DFT results

transition-state theory on rev-vdW-DF2//r2SCAN+rVV10 predicts that dichlorobis(cyclopentadienyl)hafnium adsorbed on amorphous SiO2 with 4.1 OH per 100 Å² of surface (1.45 nm² supercell, gas pressure 10 Pa) (remark: not checked against measurements; one patch of a glass that a learned potential made; the reference surface relaxed to a lower form; the slab has a lower form) has a log₁₀ of the equilibrium fractional surface coverage of the undissociated molecule at 250 °C, reactions excluded of -3.6.